Calculated properties

At the r²SCAN level, an O vacancy with added 2 H near the interface of amorphous Al2O3 on amorphous InGaZnO4 (0.2 Å into the amorphous InGaZnO4 from interface 1) (remark: one site in one model; a lower structure may be missing; the passivant doesn't stay bonded at the defect; an unsure charge correction; its depth differs with its charge; not checked against measurements) shows a passivation reaction energy (negative if exothermic) exchanging atoms with H2 molecules (Fermi level at mid-gap of amorphous InGaZnO4) of -2.26 eV.

According to scalar-relativistic r²SCAN, the Cr–Ba pair (neutral atoms, isolated) (sign convention: + for a positive Ba end, state: lowest found) has a dipole moment (1.3 Å apart) of 0.37 D, a dipole moment (1.4 Å apart) of 0.43 D, a dipole moment (1.5 Å apart) of 0.47 D, a dipole moment (1.6 Å apart) of 0.69 D, a dipole moment (1.8 Å apart) of 2.39 D and a dipole moment (2 Å apart) of 5.28 D.

According to r²SCAN, vacancy-assisted diffusion of substitutional O on C sites in 4H-carborundum (path: the lowest for long-range travel within one plane, charge 0) (remark: a rival form or path lies close; not checked against measurements) has a lowest principal value of the saddle's elastic dipole less the ground state's orientation average (positive if it expands the crystal) of -13.6 eV, a middle principal value of the saddle's elastic dipole less the ground state's orientation average (positive if it expands the crystal) of 6.2 eV and a highest principal value of the saddle's elastic dipole less the ground state's orientation average (positive if it expands the crystal) of 16.9 eV.

At the HSE level, Ti on Zr's site in HfZrO4 in P21 (an ordered alloy) shows a distance from the Ti atom to its nearest neighbour, O (charge +2) of 1.85 Å, a displacement of the Ti atom from the lattice site (charge +2) of 0.38 Å, a distance from the Ti atom to its nearest neighbour, O (charge 0) of 1.86 Å, a displacement of the Ti atom from the lattice site (charge 0) of 0.08 Å, a distance from the Ti atom to its nearest neighbour, O (charge -1) of 2.04 Å and a displacement of the Ti atom from the lattice site (charge -1) of 0.09 Å.

According to GGA-PBEsol, hexagonal BaPd5 in P6/mmm (relaxed using the r2SCAN functional) has a mean Fermi velocity of 3.86 ×10⁵ m/s.

According to ωB97X-D3(BJ), the gas-phase insertion TS for SiBr4 + SiH2 → SiH2BrSiBr3 (via the spin-singlet route) has a Si-Br distance (breaking bond) of 2.26 Å, a Si-Br Mayer bond order (breaking bond) of 0.99, a Si-Si distance (forming bond) of 2.89 Å, a Si-Si Mayer bond order (forming bond) of 0.33, a Si-Br distance (forming bond) of 2.57 Å and a Si-Br Mayer bond order (forming bond) of 0.51.

At the r²SCAN molecular dynamics level, one impact of a neutral 5 eV F atom on clean (0001)-oriented ruthenium surface (normal impact on a slab at 0 K, aimed 0.1 Å away from the topmost Ru, with a top Ru atom 0.10 Å off the incident axis and another Ru, 2.0 Å deep, 1.48 Å off it) (remark: the total energy wasn't well conserved; one trajectory, not a mean) shows a greatest recoil energy of any of the slab's Ru atoms of 3.82 eV.

According to transition-state theory on ωB97M-V//r²SCAN+rVV10, SiH2I2 adsorbed on methylated a-SiO2 (SiOCH model) with 2.8 Si-CH3 and 1.4 OH per nm² (A = 1.45 nm² per cell) (remark: not checked against measurements; one patch of a glass that a learned potential made; the slab may have a lower form) has a Arrhenius activation energy of molecular desorption (250 °C) of 0.54 eV, a log10 of the rate constant of molecular desorption in s⁻¹ (150 °C) of 10.5, a log10 of the rate constant of molecular desorption in s⁻¹ (250 °C) of 11.8, a log10 of the rate constant of molecular desorption in s⁻¹ (350 °C) of 12.6 and a log10 of the rate constant of molecular desorption in s⁻¹ (450 °C) of 13.2.

At the ωB97M-V//PBE0-D3(BJ) level, the gas-phase reaction Hf(OMe)4(AsH3) → Hf(OMe)4 + AsH3 (remark: not checked against measurements) shows a bond dissociation enthalpy at 298 K of 11.2 kJ/mol, a Gibbs energy of reaction at 298 K and 1 bar of -21 kJ/mol, a Gibbs energy of reaction at 500 K and 1 bar of -45 kJ/mol and a Gibbs energy of reaction at 700 K and 1 bar of -69 kJ/mol.

At the TASK on r²SCAN geometries level, GaN (P63mc) with Se on 2.78% of the N sites (1.2×10²¹ cm⁻³) (periodic array of neutral dopants, at the undoped r2SCAN lattice, no spin-orbit coupling) (remark: the same calculation in HSE06 missed its lab check) shows a Fermi level above the valence band edge of 4.233 eV, a rise of the absorption edge of 1.438 eV, an optical effective mass of the electrons of 0.452 m_e and a unscreened plasma energy of 1.93 eV.

At the HSE06 on r²SCAN geometries level, a Ga atom (bonded to 4 O; 3.27 Å from the defect) at interstitial H (charge -1; as a hydroxyl; nearest metals Ga at 2.3 Å, In at 2.4 Å, In at 2.6 Å, Zn at 2.7 Å and In at 2.9 Å) in amorphous phase of In-Ga-Zn-O with 2:1:2 cation stoichiometry (remark: such values missed their lab check; a learned potential made the glass; metals trap two of the electrons, and in HSE06 such forms are almost never as stable as charge +1; the sign means little, as η is near 1) shows a quadrupole coupling C_Q of ⁷¹Ga of -26.0 MHz.

At the RPBE level, the Σ3 [1-10] (33-2)_1/(-1 -1 14)_2 asymmetric tilt boundary in a bcc Mo bicrystal (remark: not checked against measurements) shows a work of separation of 4.71 J/m².

According to harmonic transition-state theory on rev-vdW-DF2, CH4* dissociation to CH3* + H* at the (211) surface of iridium (remark: this method missed its lab check on barriers) has a log10 of the forward rate constant in s⁻¹ (200 °C) of 10.5, a log10 of the forward rate constant in s⁻¹ (300 °C) of 10.7, a log10 of the forward rate constant in s⁻¹ (400 °C) of 10.9, a log10 of the backward rate constant in s⁻¹ (300 °C, per site at unit coverages) of 4.4 and a log10 of the reaction probability per collision from the gas (300 °C) of -1.1.

According to HISS, the molecular O2 interstitial defect in low-density a-InGaZnO4 (4.75 g/cc) (site: beside a void, form at q = 0: triplet O2, metal bonds: none on the first O, Zn at 2.45 Å on the second O) (remark: a learned potential made the glass; not checked against measurements, and a related check on crystals missed; one site in one model; includes a lasting rearrangement of the glass) has an effective correlation energy U of 0.76 eV.

According to RPBE ΔSCF on r²SCAN+rVV10 geometries, a surface Co atom (bonded to 9 Co, and to Cl of the adsorbate; 0.1 Å above the adsorbate-free surface's top heavy atom; one of 3 alike) beside reacted HCl (split into Cl (on Co) and H (on Co)) on bare (0001)-oriented cobalt surface (coverage = 1.19/nm2) (remark: its calibration, in a metal, may not carry over; other products may be lower; about the mean of a spin-split line) has a core-level Co 2p3/2 binding energy (from the Fermi level, calibrated to one measured line) of 778.10 eV.

At the HSE level, a H_i center in theta-aluminium oxide in C2/m (charge 0, spin 1/2, about Cs symmetry, nucleus: O with 3 Al at 1.76 to 1.83 Å, 2.46 Å from the atom with the most spin) (remark: this charge is never the stable one) shows a principal ¹⁷O hyperfine value (smallest in size) of -25.4 MHz, a principal ¹⁷O hyperfine value (middle in size) of -25.5 MHz, a principal ¹⁷O hyperfine value (largest in size) of -46.4 MHz and a core-polarization part of the isotropic ¹⁷O hyperfine coupling of 4.98 MHz.